compound & case & method & remark & surface energy γ (mean of both faces, relative to the crystal and free H2O at 0 K) [J/m^2] & ΔE_ads per H2O vs. the bare slab (exothermic if negative) [eV] \\
\hline
free-standing (-111) slab of monoclinic (P21/c) HfO2 with 5 cation layers & H2O adsorbed on both faces, 4 per 44 Å² on each & LDA on r2SCAN+rVV10 geometries & the same calculation in r2SCAN+rVV10 missed its lab check & -0.84 & -1.522 \\